First-principles data

ordered In$_{0.2}$Ga$_{0.6}$Al$_{0.2}$P$_{0.4}$As$_{0.6}$ in Cm
functional: GFN1-xTB (tight binding)
Voigt–Reuss–Hill shear modulus: 30.78 GPa
Hill-averaged Young's modulus: 79.71 GPa
frequency of the highest optical mode at Γ in the computed cell: 392.2 cm^-1
Voigt-Reuss-Hill Poisson ratio ν$_{VRH}$: 0.295
H$_{V}$ (empirical estimate): 4.648 GPa
longitudinal acoustic velocity (polycrystalline average): 4.816 km/s

Na6SbBi in P-6m2, neutral Na vacancy (next to 1 Bi, 7 Na and 3 Sb), 24-atom cell
functional: GGA-PBE
remark: doubtful
cell spin magnetic moment: 0.000 μ_B
largest on-site spin moment: 0.000 μ_B

β-Ge3N4 in P63/m
functional: HSE
calculated largest spacing between adjacent energy levels near the Fermi level: 3.400 eV
calculated energy separation between the highest filled and lowest empty states: 3.400 eV

AlN, sheet
functional: r²SCAN
valence band maximum below the vacuum level: 5.56 eV